* initially bare α-Al2O3(1-102), after adsorbing 6.6 HBr per nm², 1.22 nm² cell: r2SCAN+rVV10 (remark: a rebuilt layer, which a real surface needn't reach) mean Bader charge on the unmodified surface, lifted Al bonded to 2 added Br 2.58 e, mean Bader charge after the modification, lifted surface Al bonded to 2 Br of the added atoms 2.49 e, mean bond length before surface treatment for the retained back bonds to oxygen of a lifted surface aluminum atom binding 2 added Br 1.800 angstrom, average length of the remaining back bonds to O on the modified surface, for lifted surface Al binding 2 added Br 1.789 angstrom
* H-saturated Ge(111) (one H bonded to each top Ge atom) after 3.2 HCl per nm² have been adsorbed, 1.25 nm² cell: r2SCAN+rVV10 (remark: a rebuilt layer, which a real surface needn't reach) mean Bader charge before modification of surface Ge bonded to 1 Cl of the added atoms 0.31 e, average Bader charge on surface Ge atoms with 1 added Cl, after surface modification 0.56 e, average initial length of the Ge–Ge back bonds left unbroken by the modification, for surface Ge atoms that bond to 1 added Cl 2.438 angstrom, dbb(Ge–Ge), mean over intact back bonds, after modification, surface Ge bonded to 1 added Cl 2.431 angstrom